First-principles data

HSE06 hybrid DFT predicts that the oxygen–silicon complex (Oᵢ–Si_Hf) in monoclinic HfO₂ (remark: some electrons of Si_Hf–O_i(-4) may be the host's own; Si_Hf–O_i(-4) may not be converged; some electrons of Si_Hf(-2) may be the host's own) has a binding energy (positive if they attract) (Fermi level at the conduction band's bottom) of -0.04 eV.
PBE0 gives the carbon–beryllium complex (CN–BeB) in zinc-blende BN a binding energy (positive if they attract) (Be_B(-1) + C_N(+1) → Be_B–C_N(0)) of 1.55 eV, a binding energy (positive if they attract) (Be_B(-1) + C_N(0) → Be_B–C_N(-1)) of 0.42 eV and a binding energy (positive if they attract) (Be_B(-1) + C_N(-1) → Be_B–C_N(-2)) of -1.86 eV.
r2SCAN meta-GGA gives Cl on O's site next to Zr on Al's site in alpha-Al2O3 in R-3c (remark: Cl_O–Zr_Al(-2) has rearranged away from the named sites; the host may rearrange around Cl_O–Zr_Al(-2); the host may rearrange around Cl_O(-1)) a binding energy (positive if they attract) (Cl_O(-1) + Zr_Al(-1) → Cl_O–Zr_Al(-2)) of 1.43 eV.
r2SCAN meta-GGA predicts that Mg on Zn's site next to Si on Ga's site in InGaZnO4 in P2/m (an ordered alloy) has a binding energy (positive if they attract) (Mg_Zn(0) + Si_Ga(+1) → Mg_Zn–Si_Ga(+1)) of 0.05 eV.
r2SCAN meta-GGA predicts that the carbon–arsenic complex (CN–AsN) in wurtzite GaN has a binding energy (positive if they attract) (As_N(+1) + C_N(+1) → As_N–C_N(+2)) of 0.66 eV, a binding energy (positive if they attract) (As_N(+1) + C_N(0) → As_N–C_N(+1)) of 0.91 eV, a binding energy (positive if they attract) (As_N(0) + C_N(0) → As_N–C_N(0)) of 0.59 eV and a binding energy (positive if they attract) (As_N(0) + C_N(-1) → As_N–C_N(-1)) of 0.00 eV.
HSE06 hybrid DFT predicts that Ga on Hf's site next to a vacancy of O in HfZrO4 in Pc (an ordered alloy) (remark: some electrons of Ga_Hf(-3) may be the host's own; the host may rearrange around Ga_Hf(-3)) has a binding energy (positive if they attract) (Fermi level at the conduction band's bottom) of 0.81 eV.
HSE06 hybrid DFT gives the sulfur–magnesium complex (SC–MgSi) in 4H-SiC a binding energy (positive if they attract) (Fermi level at the valence band's top) of 0.84 eV, a binding energy (positive if they attract) (Fermi level at mid-gap) of 2.62 eV, a binding energy (positive if they attract) (Fermi level at the conduction band's bottom) of 1.68 eV and a binding energy (positive if they attract) (between neutral defects) of 6.12 eV.
r2SCAN meta-GGA gives the hydrogen–phosphorus complex (Hᵢ–P_Si) in sinoite (Si₂N₂O) a binding energy (positive if they attract) (P_Si(+1) + H_i(-1) → P_Si–H_i(0)) of 1.44 eV and a binding energy (positive if they attract) (P_Si(-1) + H_i(-1) → P_Si–H_i(-2)) of 0.29 eV.
r2SCAN meta-GGA predicts that the nitrogen–aluminum complex (NO–AlZn) in wurtzite ZnO in No. 186 has a binding energy (positive if they attract) (Al_Zn(+1) + N_O(0) → Al_Zn–N_O(+1)) of -0.07 eV and a binding energy (positive if they attract) (Al_Zn(+1) + N_O(-1) → Al_Zn–N_O(0)) of 0.63 eV.
HSE06 hybrid DFT predicts that C on O's site next to Mg on Ga's site in beta-Ga2O3 in C2/m (remark: the host may rearrange around C_O–Mg_Ga(+1); the host may rearrange around C_O(+2)) has a binding energy (positive if they attract) (C_O(+2) + Mg_Ga(-1) → C_O–Mg_Ga(+1)) of 0.87 eV.
HSE06 hybrid DFT gives Ag on Cd's site next to interstitial H in zinc-blende CdTe in F-43m a binding energy (positive if they attract) (Fermi level at the valence band's top) of 0.54 eV, a binding energy (positive if they attract) (Fermi level at mid-gap) of 0.69 eV, a binding energy (positive if they attract) (Fermi level at the conduction band's bottom) of 0.35 eV and a binding energy (positive if they attract) (between neutral defects) of 2.05 eV.
HSE06 hybrid DFT gives Ga on Si's site next to interstitial Na in α-quartz SiO2 in P3221 a binding energy (positive if they attract) (Ga_Si(0) + Na_i(+1) → Ga_Si–Na_i(+1)) of 0.37 eV and a binding energy (positive if they attract) (Ga_Si(-1) + Na_i(+1) → Ga_Si–Na_i(0)) of 1.24 eV.